formula	symmetry	theory	remark	result
Mg5CrAs4	P-3m1	r2SCAN+rVV10	the magnetic order is undecided	maximum local moment m_max 3.54 μB; μ_0M_s 0.23 T; abs(P(E_F)) 100 %; E(lowest non-FM order) − E(FM) 0.0 meV per magnetic atom
CoZrRuO6	P2/m	r2SCAN+U	-	maximum local moment m_max 1.46 μB; μ_0M_s 0.00 T; E(lowest non-FM order) − E(FM) -42 meV per magnetic atom
Cr1 Ga2 Ni2	#129	r²SCAN	-	maximum local moment m_max 2.73 μB; μ_0M_s 0.09 T; abs(P(E_F)) 11 %
SrCuFeO3	Cmce	r2SCAN+U	-	maximum local moment m_max 3.66 μB; μ_0M_s 0.00 T; E(lowest non-FM order) − E(FM) -108.3 meV per magnetic atom
Co2 La2 S5	#62	r2SCAN+rVV10	-	maximum local moment m_max 2.28 μB; μ_0M_s 0.00 T; E(lowest non-FM order) − E(FM) -46 meV per magnetic atom
Hf1 Mo1 Se6 Ta1	#149	r2SCAN+rVV10	the magnetic order is undecided	maximum local moment m_max 0.13 μB; μ_0M_s 0.01 T; abs(P(E_F)) 27 %; E(lowest non-FM order) − E(FM) 0.0 meV per magnetic atom
Ba3 Ir1 O6	#148	HSE06	-	maximum local moment m_max 1.25 μB; μ_0M_s 0.00 T; E(lowest non-FM order) − E(FM) -19 meV per magnetic atom
NiCoIr2O6	P1	r2SCAN+U	-	maximum local moment m_max 2.52 μB; μ_0M_s 0.00 T; E(lowest non-FM order) − E(FM) -3 meV per magnetic atom
Mg3CoU2Ru3SbO20	Cmm2	r²SCAN	the magnetic order is undecided	maximum local moment m_max 1.36 μB; μ_0M_s 0.07 T
potassium copper trichloride	#135	r2SCAN+U	-	maximum local moment m_max 0.49 μB; μ_0M_s 0.00 T; E(lowest non-FM order) − E(FM) -120 meV per magnetic atom
Cu2 O4 Zn1	#227	r²SCAN	-	maximum local moment m_max 1.03 μB; μ_0M_s 0.66 T; E(lowest non-FM order) − E(FM) 4 meV per magnetic atom
KLaSi	Pmmn	r²SCAN	-	maximum local moment m_max 0.16 μB; μ_0M_s 0.00 T; abs(P(E_F)) 2 %; E(lowest non-FM order) − E(FM) -8 meV per magnetic atom